When the reaction C3H8N* + H2O → NMe3 + OH* at a full inhibitor layer of trimethylamine (bound by NMe3 → C3H8N* + ½ H2; 3.2 per nm²) on bare ruthenium(0001) (1.57 nm² periodic slab, gas held at 10 Pa) is calculated with transition-state theory on rev-vdW-DF2//r2SCAN+rVV10 (remark: r2SCAN+rVV10 missed its lab check on layers' densities and losses), the log10 of the reverse rate constant in s⁻¹ (250 °C) is 5.8, the Arrhenius activation energy of desorption of the gaseous product (250 °C) is 0.65 eV, the log10 of the rate constant of desorption of the gaseous product in s⁻¹ (250 °C) is 11.2 and the log10 of the reaction probability per collision (250 °C) is -7.8.

When the reaction Hf(NMe2)4 → C8H23HfN4* + H* (by C-H scission; Hf(NMe2)4 = tetrakis(dimethylamido)hafnium) at a full inhibitor layer of butanethiol (bound by BuSH → C4H9S* + ½ H2; 6.1 per nm²), less one molecule per cell, on bare W(110) (1.48 nm² cell, gas at 10 Pa) is calculated with transition-state theory on r2SCAN+rVV10 (remark: not checked against measurements; a higher saddle may lie on the way; a product has no bond to the surface, and might desorb; an unconfirmed saddle; the reference layer relaxed to a lower form; with estimated vibrations), the log10 of the reverse rate constant in s⁻¹ (250 °C) is -5.4.

When the reaction HfCl4 → HfCl3* + Cl* at a full inhibitor layer of acetic acid (bound by AcOH → C2H3O2* + ½ H2; 6.7 per nm²) on bare copper(111) (1.48 nm² periodic slab, gas held at 10 Pa) is calculated with transition-state theory on rev-vdW-DF2//r2SCAN+rVV10 (remark: not checked against measurements; from a constrained structure, not a true saddle; the inhibitors move aside, over an unknown barrier; the top may be a constrained point on the way into the layer; with estimated vibrations), the log10 of the reverse rate constant in s⁻¹ (250 °C) is 0.5.

We ran transition-state theory on rev-vdW-DF2//r2SCAN+rVV10 on the reaction C4H10O3P* + H2O → BuPO3H2 + OH* at a full inhibitor layer of butylphosphonic acid (bound by BuPO3H2 → PC4H10O3* + ½ H2; 5.6 per nm²) on bare TiN(100) (1.78 nm² cell, gas at 10 Pa) (remark: r2SCAN+rVV10 missed its lab check on layers' densities and losses; a higher saddle may lie on the way) and found that its log10 of the reverse rate constant in s⁻¹ (250 °C) is 9.1 and its log10 of the reaction probability per collision (250 °C) is -19.5.

We ran transition-state theory on HSE06-D3(BJ)//r2SCAN+rVV10 on the reaction MoCl5 → MoCl4* + Cl* on hydroxylated monoclinic HfO2(-111), with 2.3 terminal OH and 2.3 bridging OH per nm² (1.31 nm² cell, gas at 10 Pa) (remark: r2SCAN+rVV10 missed its lab check on sticking probabilities; a higher saddle may lie on the way; an unconfirmed saddle; from a constrained structure, not a true saddle; other bonds change too; the saddle covers only part of the step; the saddle may be that of another motion) and found that its log10 of the reverse rate constant in s⁻¹ (250 °C) is 4.9.